Formula & Case & Theory & Remark & Result \\
\hline
short-circuited W(110)/Pca2_1-Hf$_{0.5}$Zr$_{0.5}$O$_{2}$(001)/W(110) heterostructure & 8 cation planes thick, ordered alloy, bcc W strained to fit the film, abrupt single-domain model, polarization counted from cubic fluorite, with Ti in place of all the outermost cations at its top interface, at the bottom electrode & TASK on r2SCAN+rVV10 geometries & the same calculation in r2SCAN+rVV10 missed its lab check; includes any change in the interface's bonding & change in the electron barrier on polarization switching (pointing away from the electrode minus toward it) -0.31 eV \\
tetragonal (P4mm) PbZr$_{0.5}$Ti$_{0.5}$O$_{3}$(001) sandwiched between short-circuited Cu(001) electrodes & 17 cation planes thick, ending in PbO, ordered alloy, fcc Cu strained to fit the film, single domain & LDA on r2SCAN+rVV10 geometries & the same calculation in r2SCAN+rVV10 missed its lab check; an interface reacted; includes any change in the interface's bonding & change in the electron barrier on polarization switching (pointing away from the electrode minus toward it) 0.15 eV \\
a shorted capacitor of tetragonal (P4mm) KNbO3 (001) between RuO2-ended SrRuO3(001) electrodes & 17 cation planes thick, ending in KO, cubic perovskite SrRuO3 strained to fit the film, abrupt single-domain model & RPBE on r2SCAN+rVV10 geometries & the same calculation in r2SCAN+rVV10 missed its lab check; sensitive to spin; a band edge may be pinned at the Fermi level; includes any change in the interface's bonding & change in the electron barrier on polarization switching (pointing away from the electrode minus toward it) 0.83 eV \\
(001)-oriented polar orthorhombic HfO$_{2}$ film (space group Pca2_1) between two short-circuited IrAl(110) electrodes & MFM stack with abrupt interfaces, single-domain FE of 8 cation layers, CsCl-type IrAl strained to the FE lattice, P counted from nonpolar cubic fluorite & RPBE on r2SCAN+rVV10 geometries & the same calculation in r2SCAN+rVV10 missed its lab check; sensitive to the k-mesh; includes any change in the interface's bonding & change in the electron barrier on polarization switching (pointing away from the electrode minus toward it) -0.01 eV \\
a shorted capacitor of tetragonal (P4mm) PbTiO3 (001) between V(001) electrodes & 16 cation planes thick, ending in TiO2 below and PbO above, bcc V strained to fit the film, abrupt single-domain model, at the bottom electrode & spin-polarized r2SCAN+rVV10 on geometries relaxed without spin & the same calculation in r2SCAN+rVV10 missed its lab check; the electrode is strained by up to 7.9%; carriers spilled into the film in r2SCAN+rVV10, so barriers and fields reflect a pinned band edge, not the interface; sensitive to the k-mesh; includes any change in the interface's bonding & change in the electron barrier on polarization switching (pointing away from the electrode minus toward it) 0.18 eV \\
a shorted capacitor of wurtzite Al0.67Sc0.33N (0001) between Pt(111) electrodes & 6 cation planes thick, ordered alloy with zigzag chains of the rarer cation, fcc Pt strained to fit the film, abrupt single-domain model & spin-polarized r2SCAN+rVV10 on geometries relaxed without spin & the same calculation in r2SCAN+rVV10 missed its lab check; the film is so thin that its interfaces distort its middle; includes any change in the interface's bonding & change in the electron barrier on polarization switching (pointing away from the electrode minus toward it) -0.21 eV \\
short-circuited Ru(0001)/Pca2_1-Hf$_{0.5}$Zr$_{0.5}$O$_{2}$(111)/Ru(0001) heterostructure & 6 cation planes thick, ordered alloy, hcp Ru strained to fit the film, abrupt single-domain model, polarization counted from cubic fluorite, with 1/2 O added for each outermost cation at its top interface, at the top electrode & PBEsol with a finer k-mesh on r2SCAN+rVV10 geometries & the same calculation in r2SCAN+rVV10 missed its lab check; includes any change in the interface's bonding & change in the electron barrier on polarization switching (pointing away from the electrode minus toward it) -0.13 eV \\
short-circuited Mo(110)/wurtzite AlN(0001)/Mo(110) capacitor & MFM stack with abrupt interfaces, single-domain FE of 10 cation layers, BCC molybdenum strained to the FE lattice & r2SCAN+rVV10 & this method missed its lab check; includes any change in the interface's bonding & change in the electron barrier on polarization switching (pointing away from the electrode minus toward it) -0.65 eV; change in the electron barrier on polarization switching (pointing away from the electrode minus toward it, scaled to a thick film) -0.64 eV; effective screening length -0.021 Å \\
wurtzite-type AlN(0001) capacitor with O-terminated RuO$_{2}$(100) electrodes at zero bias & monodomain film of 8 cation layers, rutile RuO$_{2}$ electrodes strained to the film lattice & LDA on r2SCAN+rVV10 geometries & the same calculation in r2SCAN+rVV10 missed its lab check; an electrode reconstructed; an interface reacted; includes any change in the interface's bonding & change in the electron barrier on polarization switching (pointing away from the electrode minus toward it) 1.32 eV \\
slab of hexagonal wurtzite Ga$_{0.67}$Sc$_{0.33}$N(0001) in contact on both sides with the N-terminated surface of short-circuited MoN(0001) electrodes & 8-cation-plane alloy film, zigzag-chain minority-cation order, NiAs-type MoN strained to match, abrupt contacts, single-domain state & RPBE on r2SCAN+rVV10 geometries & the same calculation in r2SCAN+rVV10 missed its lab check; an electrode reconstructed; includes any change in the interface's bonding & change in the electron barrier on polarization switching (pointing away from the electrode minus toward it) 0.23 eV \\
(001)-oriented ferroelectric BaTiO$_{3}$ film (P4mm) sandwiched between short-circuited VN(001) electrodes & 17 cation planes thick, ending in TiO2, rock-salt VN strained to fit the film, abrupt single-domain model & LDA on r2SCAN+rVV10 geometries & the same calculation in r2SCAN+rVV10 missed its lab check; carriers spilled into the film in r2SCAN+rVV10, so barriers and fields reflect a pinned band edge, not the interface; includes any change in the interface's bonding & change in the electron barrier on polarization switching (pointing away from the electrode minus toward it) 0.10 eV \\
(001)-oriented polar orthorhombic HfO$_{2}$ (space group Pca2_1) between short-circuited titanium-terminated TiN(111) electrodes & abrupt monodomain MFM stack, ferroelectric of 6 cation layers, rs-TiN strained to its lattice, P with respect to cubic fluorite & LDA on r2SCAN+rVV10 geometries & the same calculation in r2SCAN+rVV10 missed its lab check; the film is so thin that its interfaces distort its middle; includes any change in the interface's bonding & change in the electron barrier on polarization switching (pointing away from the electrode minus toward it) -0.09 eV \\